DFT results

| crystal | system | functional | remark | result |
|---|---|---|---|---|
| clean tungsten (110) surface | reaction C8H20NSi* → CH2* + C7H18NSi* at a full inhibitor layer of butyl(dimethylamino)dimethylsilane (bound by SiMe2(nBu)(NMe2) → SiC8H20N* + ½ H2; 2.0 per nm²), 1.48 nm² cell | RPBE//r²SCAN+rVV10 | r2SCAN+rVV10 missed its lab check on layers' densities and losses | reaction barrier 0.25 eV |
| clean copper (100) surface | reaction Ru(EtCp)2 → C14H17Ru* + H* (by C-H scission; Ru(EtCp)2 = bis(ethylcyclopentadienyl)ruthenium) at a full inhibitor layer of (dimethylamino)trimethylsilane (bound by SiMe3(NMe2) → SiC5H14N* + ½ H2; 2.0 per nm²), less one molecule per cell,, 1.01 nm² cell | r²SCAN+rVV10 | not checked against measurements; crowded by its periodic images | activation barrier from the adsorbed state 1.14 eV |
| bare Co(0001) | reaction Ru(acac)2(CO)2 → Ru(acac)(CO)2* + acac* (Ru(acac)2(CO)2 = bis(acetylacetonato)dicarbonylruthenium), 1.47 nm² cell | rev-vdW-DF2//r²SCAN+rVV10 | r2SCAN+rVV10 missed its lab check on barriers; a higher saddle may lie on the way; crowded by its periodic images; the adsorbed molecule has a nearly broken bond | activation barrier from the adsorbed state 0.83 eV |
| a-InGaZnO₄ (6.9 OH/nm²) | reaction O-H* + HfCp(NMe2)3 → O-Hf(C5H5)(NMe2)2* + HNMe2 (HfCp(NMe2)3 = (cyclopentadienyl)tris(dimethylamido)hafnium), 1.16 nm² cell | HSE06-D3(BJ)//r²SCAN+rVV10 | r2SCAN+rVV10 missed its lab check on barriers; a lower path may exist; one patch of a glass that a learned potential made; the slab has a lower form | activation barrier from the adsorbed state 1.09 eV; transition-state energy relative to the separated reactants -1.38 eV |